At the PBEsol level, the barium strontium zirconium oxide BaSr3Zr2O8 (space group Amm2) shows an energy of formation of -3.21 eV per atom. According to LDA, corundum-type In2O3 (space group R-3c) (remark: doubtful: it includes the strain energy of another functional's geometry) has an energy of formation of -1.87 eV per atom. In the lab, In2O3 (R-3c) shows a formation enthalpy of -925.92 kJ/mol (α, 298 K). According to revTPSS, ordered Si0.5Ge0.5 (space group Iba2) (remark: doubtful: it includes the strain energy of another functional's geometry) has an energy of formation of 0.13 eV per atom. At the LDA level, Ti7CN6 (space group R-3m) (remark: doubtful: it includes the strain energy of another functional's geometry) shows an energy of formation of -2.08 eV per atom. According to PBEsol, the tungsten chromium silicide WCr2Si6 (space group C222) has an energy of formation of -0.42 eV per atom. At the PBE level, a freestanding sheet of TiMoTe2Se2 shows an energy of formation of -0.58 eV per atom. According to PBE, the iridium palladium silicide IrPdSi2 (space group Pmn2_1) (remark: doubtful: it includes the strain energy of another functional's geometry) has an energy of formation of -0.60 eV per atom. At the PBE level, Zn5CdS6 (space group P31m) shows an energy of formation of -0.77 eV per atom. According to LDA, the titanium iron tin carbide Ti4Fe8Sn3C (space group Pm-3m) has an energy of formation of -0.16 eV per atom. At the LDA level, a freestanding sheet of Li3AuH4O4 (space group Cm) (1-layer-thick film) (remark: doubtful: it includes the strain energy of another functional's geometry) shows an energy of formation of -1.31 eV per atom. At the PBE level, the cadmium mercury zinc telluride Cd3Hg2ZnTe6 (space group P3m1) shows an energy of formation of -0.34 eV per atom. At the SevenNet-l3i5+D3(BJ) (machine-learned potential) level, ZrSi3O8 (space group Cmmm) shows an energy of formation of -2.70 eV per atom. At the PBE level, α-WO3 (space group P4/ncc) shows an energy of formation of -2.16 eV per atom. In the lab, WO3 (P21/c) shows a formation enthalpy of -195.7 kcal/mol (298 K). According to LDA, chalcopyrite CuGaSe2 has an energy of formation of -0.46 eV per atom. In experiments on CuGaSe2 (I-42d), the formation enthalpy is -316.6 kJ/mol. At the PET-OMAD-S+D3(BJ) (machine-learned potential) level, the hafnium titanium tin sulfide Hf2TiSnS8 (space group P2/m) shows an energy of formation of -1.34 eV per atom. At the PBEsol level, rutile HfO2 (space group P4_2/mnm) shows an energy of formation of -3.63 eV per atom. Experimentally, HfO2 (phase not stated) has a formation enthalpy of -1094 kJ/mol, or -3.78 eV/atom. At the r2SCAN level, a freestanding sheet of AlB3N4 shows an energy of formation of -1.05 eV per atom. At the LDA level, the magnesium copper zinc oxide Mg2CuZnO4 (space group Pmmm) shows an energy of formation of -1.97 eV per atom. According to r2SCAN+D3(BJ), Ga3AlAs4 (space group Pm) (remark: doubtful: it includes the strain energy of another functional's geometry) has an energy of formation of -0.47 eV per atom. According to WC, Pb4Te3Se (space group Pmmm) (remark: doubtful: it includes the strain energy of another functional's geometry) has an energy of formation of -0.39 eV per atom. At the PBE level, Ni2PI (space group Cm) shows an energy of formation of -0.21 eV per atom. At the PBEsol level, Si7C (space group R3) (remark: doubtful: it includes the strain energy of another functional's geometry) shows an energy of formation of 0.23 eV per atom. At the PET-MAD-S 1.6 (machine-learned potential) level, the palladium niobium sulfide PdNb2S6 (space group C2/m) (remark: doubtful: it includes the strain energy of another functional's geometry) shows an energy of formation of -0.98 eV per atom. According to LDA, L10 PdZn (space group P4/mmm) (remark: doubtful: it includes the strain energy of another functional's geometry) has an energy of formation of -0.54 eV per atom. At the PBEsol level, Pd5Pt3GeSi7 (space group Pm) shows an energy of formation of -0.65 eV per atom. According to PBEsol, Ta4W2CN5 (space group Pm) has an energy of formation of -1.13 eV per atom. At the PBE+D3(BJ) level, the strontium gallium bismuth oxide Sr6GaBiO2 (space group P4/mmm) (remark: doubtful: it includes the strain energy of another functional's geometry) shows an energy of formation of -1.49 eV per atom. At the revPBE+D3(BJ) level, Bi2SSeTe (space group R3m) (remark: doubtful: it includes the strain energy of another functional's geometry) shows an energy of formation of -0.41 eV per atom. According to r2SCAN+rVV10, HfSnS2Se2 (space group P2/m) (remark: doubtful: it includes the strain energy of another functional's geometry) has an energy of formation of -1.08 eV per atom. At the r2SCAN+rVV10 level, ordered GeS0.5Se0.5 (space group P2_1/m) shows an energy of formation of -0.27 eV per atom. According to PBE, the platinum lithium silver hydride PtLiAgH2 (space group C2/c) has an energy of formation of -0.19 eV per atom. At the PET-OMAD-S (machine-learned potential) level, Si3P4 (space group P6_3/m) shows an energy of formation of 0.06 eV per atom.